Mg3Ge2 (P43212), (100) surface, 5.3 Å film
functional: PBEsol
mean distance to the closest neighbouring atom: 2.679 Å
vertical distance between the film's topmost and bottommost nuclei: 4.333 Å
minimum interatomic distance: 2.537 Å

monoclinic Cu2HgGeSTe3 (Cm), (010) face, film 4.2 angstroms in thickness
functional: r2SCAN
mean distance to the closest neighbouring atom: 2.394 Å
vertical distance between the film's topmost and bottommost nuclei: 4.289 Å
minimum interatomic distance: 2.212 Å

PdAl, (110) film, about 10 Å thick, with Zn for the outermost Al
functional: PBEsol
mean distance to the closest neighbouring atom: 2.514 Å
separation of the outermost nuclei along the surface normal: 9.555 Å
first-neighbor distance from a substitutional site to the film's host atoms: 2.514 Å

tetragonal Hf3Fe2In (P4/mmm), (101) face, film 11.7 angstroms in thickness
functional: r2SCAN
mean distance to the closest neighbouring atom: 2.659 Å
vertical distance between the film's topmost and bottommost nuclei: 10.45 Å
minimum interatomic distance: 2.458 Å